DFT results

## L10 FePt [P4/mmm], +1.5% biaxial strain in the (001) plane
MEAM (force field) results
minimum optical phonon frequency ω_min at the Γ point (imaginary modes negative): 181.7 cm-1

## ZrCr2MoN4 (zirconium chromium molybdenum nitride) [P3m1, No. 156], 6% unlike-species pairs, P3m1 ordering
MACE-MPA-0 (machine-learned potential) results
V/N: 10 Å³ per atom

## cubic BaTiO3 [Pm-3m], started as Pm-3m
MACE-MPA-0 (machine-learned potential) results
enthalpy of formation: -3.2 eV/atom
observed: BaTiO3 (P4mm): formation enthalpy = -1659.8 kJ/mol (298 K)

## Si3C2Ge [P3m1, No. 156]
LDA results
enthalpy of formation: 0.2 eV/atom

## Er5Pr4Cr10Ge10 [Immm]
GGA-PBE results
enthalpy of formation: -0.3 eV/atom

## GeTi2C2Sn [P3m1]
LDA results
mass density: 5.419 g/cc
mean nearest-neighbour (NN) spacing: 2.100 Å
lattice parameter a: 3.344 Å
c lattice constant: 9.842 Å
mean first-shell distance at the Ti site: 1.996 Å

## PtSe2, sheet
GGA-PBEsol results
IP: 5.7 eV

## In2Ga2AlP5 (indium gallium aluminum phosphide) [R3m, No. 160]
GFN1-xTB (tight binding) results
minimum optical phonon frequency ω_min at the Γ point (imaginary modes negative): 37.14 cm-1